Calculated properties

Within MACE-MPA-0 (machine-learned potential), Al substituting for Ge in CaYPd5Ge2 [P4/mmm] (1 in 8) is found to have a substitution energy of -0.25 eV.
Within mBEEF, the tetragonal CoHfSi(100) surface [I4/mmm, tetragonal] (9.2 Å thick film) (remark: doubtful: it includes the strain energy of another functional's geometry) is found to have a surface energy of 2.58 J/m².
Within DFT-HSE06, the (101) surface of YB2C2 [I4/mcm] (8.5 Å film) is found to have a density of states within about 0.2 eV of the Fermi level of 0.137 states/eV per atom.
A neutral Se vacancy (next to 3 Sb) in a sheet of InSbSSe2 (35-atom cell) was studied in DFT-r2SCAN, where its height between the outermost atoms equals 6.774 Å, its mean outward shift of the defect site's first shell of neighbours equals -0.199 Å and its largest shift of a host atom equals 0.317 Å.
the tetragonal RhIr4(110) surface [I4/m, tetragonal] (4.3 Å thick film) was studied in r2SCAN+SOC, where its work function equals 5.11 eV.
orthorhombic GaIn5Zn2Sr2 [Amm2, orthorhombic] was studied in PET-OMat-S (machine-learned potential), where its volume equals 25.9 Å³ per atom.
Within HSE06+D3(BJ), a neutral missing gallium atom (V(Ga)) (site 5 of 8) in monoclinic Ga8TeSe5S2 [Pm, monoclinic] (32-atom supercell, elemental reference states) (remark: doubtful: it includes the strain energy of another functional's geometry) is found to have a formation energy of 3.03 eV.
Within vdW-DF2, Pt5Zn4Ga [P4/mmm] is found to have a density of states within about 0.2 eV of the Fermi level of 0.240 states/eV per atom.
Boron at the silicon position (B(Si)) in orthorhombic magnesium silicon nitride [Pna21, orthorhombic] (substituted fraction x = 1/8) was studied in DFT-r2SCAN, where its substitution energy equals 3.96 eV.
Within DFT-r2SCAN, germanium at the gallium position (Ge(Ga)) in orthorhombic GaNi5Ir2 [Fmmm, orthorhombic] (substituted fraction x = 1/4) is found to have a lattice constant a of 5.173 Å, a lattice constant b of 7.119 Å, a lattice constant c of 10.29 Å, a mean distance from the doped site to its 12 nearest neighbours of 2.559 Å and a change in volume per atom of -0.006 %.
W substituting for Ti in TiPd2Au4 [C2/m] (1 in 4) was studied in MS-PBEl (remark: doubtful: it includes the strain energy of another functional's geometry), where its substitution energy equals 2.70 eV.
Within DFT-r2SCAN, orthorhombic Rh2Ta [Pnma, orthorhombic] is found to have a lattice constant a of 5.376 Å, a lattice constant b of 4.194 Å, a lattice constant c of 8.044 Å, a density of 14.17 g/cm³, a mean distance to the nearest neighbour of 2.610 Å and a shortest distance between two atoms of 2.604 Å.
Within DFT-r2SCAN, triclinic Sn3Ge3Si2C4 [P1, triclinic] is found to have a density of states within about 0.4 eV of the Fermi level of 0.100 states/eV per atom and an energy of mixing from Ge3SiC2 and Sn3SiC2 in the Cm structure of 23.23 meV/atom.
Within DFT-HSE06, P substituting for Sb (site 1 of 2) in Zr2TiNi4Sb4 [I-42m] (1 in 12) is found to have a calculated widest gap near the Fermi level of 0.762 eV and a calculated gap between filled and empty levels of 0.762 eV.
tetragonal RuTa5 [P4/mmm, tetragonal] was studied in r2SCAN+SOC, where its density of states within about 0.2 eV of the Fermi level equals 0.714 states/eV per atom.
cubic ZnRhScMg [F-43m, cubic] was studied in vdW-DF-cx, where its density of states within about 0.4 eV of the Fermi level equals 0.618 states/eV per atom.